First-principles data

Within ωB97X-D3(BJ), gaseous SnH3(vinyl)⁻ (doublet, anion of: trihydrido(vinyl)tin) (remark: the ion is at best metastable) is found to have a highest Hirshfeld spin population on one terminal hydrogen atom bound to the central tin of 0.21 and a Hirshfeld spin density on the vinyl ligand of 0.26.

gaseous SnH3(NMe2)⁻ (doublet, anion of: (dimethylamido)trihydridotin) was studied in ωB97X-D3(BJ) (remark: the ion is at best metastable), where its highest Hirshfeld spin population on one terminal hydrogen atom bound to the central tin equals 0.18 and its Hirshfeld spin population of the NMe2 group equals 0.28.

Within ωB97X-D3(BJ), gaseous SnH3(NH2)⁻ (doublet, anion of: amidotrihydridotin) (remark: the ion is at best metastable) is found to have a highest Hirshfeld spin population on one terminal hydrogen atom bound to the central tin of 0.17 and a Hirshfeld spin population of the amido group of 0.29.